Computed values

compound & symmetry & system & theory & remark & E_a for diffusion at constant c_v [eV] \\
\hline
RhAl (rhodium aluminide) & No. 221 & vacancy-mediated Si diffusion, on Al's site, paired with a vacancy of Al & DFT (r2SCAN) & this method missed its lab check & 1.99 \\
Ta₂AlC & No. 194 & vacancy-mediated Sn diffusion, on Al's site, paired with a vacancy of Al & optB86b-vdW on r²SCAN geometries & the same calculation in r2SCAN missed its lab check & 0.37 \\
IrAl & No. 221 & vacancy-mediated Cu diffusion, on Al's site, paired with a vacancy of Al & DFT (r2SCAN) & this method missed its lab check; the ideal crystal is unstable in this method; may not be converged with the cell's size; an upper bound & 2.76 \\
V₂AlC (vanadium aluminum carbide) & No. 194 & vacancy-mediated Rh diffusion, on Al's site, paired with a vacancy of Al & PBEsol on r²SCAN geometries & the same calculation in r2SCAN missed its lab check & 1.09 \\
TiSi₂ (titanium disilicide) & No. 63 & vacancy-mediated Pt diffusion, on Si's site, paired with a vacancy of Si, axes a < c < b & optB86b-vdW on r²SCAN geometries & the same calculation in r2SCAN missed its lab check & 1.41 \\
ZrC (zirconium carbide) & No. 225 & vacancy-mediated Bi diffusion, on C's site, paired with a vacancy of C & optB86b-vdW on r²SCAN geometries & the same calculation in r2SCAN missed its lab check & 3.40 \\
ZrN (zirconium nitride) & No. 225 & vacancy-mediated Sb diffusion, on N's site, paired with a vacancy of N & DFT (r2SCAN) & this method missed its lab check & 2.91 \\
RuAl & Pm-3m & Be migration by the vacancy mechanism, on Al's site, paired with a vacancy of Al & DFT (r2SCAN) & this method missed its lab check; an upper bound; the vacancy wasn't relaxed in its final electronic state & 3.15 \\
MoC (molybdenum monocarbide) & No. 187 & vacancy-mediated Ag diffusion, on C's site, paired with a vacancy of C & DFT (r2SCAN) & this method missed its lab check; an upper bound & 2.21 \\
ScAl & No. 221 & vacancy-mediated Be diffusion, on Sc's site, paired with a vacancy of Sc & optB86b-vdW on r²SCAN geometries & the same calculation in r2SCAN missed its lab check; the whole cell distorts, so it may depend on the cell's size; may not be converged with the cell's size; an upper bound & 1.35 \\
TiTaN₂ & No. 141 & migration of the Pt(N)–Va(N) pair, an ordered alloy & DFT (r2SCAN) & this method missed its lab check & 2.47 \\
IrSi & Pnma & Zn migration by the vacancy mechanism, on Si's site, paired with a vacancy of Si, axes b < a < c & optB86b-vdW on r²SCAN geometries & the same calculation in r2SCAN missed its lab check & 0.77 \\